DFT (PBEsol) run on CaY2ZrAs4 in P2/m, Se substituting for As (next to 1 Ca, 3 Y and 2 Zr), 1 in 16 finished: mean density of states in a window of roughly ±0.4 eV centred on E_F = 0.182 states/eV per atom
r2SCAN meta-GGA run on Sc3ZnN2 in P63/mmc, No. 194, In dopant on a Zn site (In_Zn), 1 out of 8 finished: mean density of states in a window of roughly ±0.4 eV centred on E_F = 0.439 states/eV per atom
r2SCAN meta-GGA run on Ba5Pd2Bi in Fmmm, No. 69 finished: mean density of states in a window of roughly ±0.4 eV centred on E_F = 0.801 states/eV per atom
r2SCAN meta-GGA run on Co2PtTe4 in Fd-3m, No. 227, neutral Pt-on-Co antisite defect (Pt_Co), 28-atom supercell finished: mean density of states in a window of roughly ±0.4 eV centred on E_F = 0.358 states/eV per atom
r2SCAN meta-GGA run on FePdNi6 in P-6m2, neutral Ni vacancy (site 2 of 2), 24-atom cell finished: mean density of states in a window of roughly ±0.4 eV centred on E_F = 1.016 states/eV per atom, spin polarization near the Fermi level = -69.50 %, total spin magnetic moment of the cell = 22.6 Bohr magnetons, largest atomic spin magnetic moment = 3.196 Bohr magnetons
OFR2 run on Zr3Co2PtAl3 in P-62m, No. 189, Ru dopant on a Co site (Ru_Co), 1 out of 6 finished: mean density of states in a window of roughly ±0.4 eV centred on E_F = 0.598 states/eV per atom
HSE06 hybrid DFT run on Pt5AgZn6 in Cmmm finished: mean density of states in a window of roughly ±0.4 eV centred on E_F = 0.187 states/eV per atom
r2SCAN meta-GGA run on Nb3Mo3PtAl in R3, No. 146 finished: mean density of states in a window of roughly ±0.4 eV centred on E_F = 1.016 states/eV per atom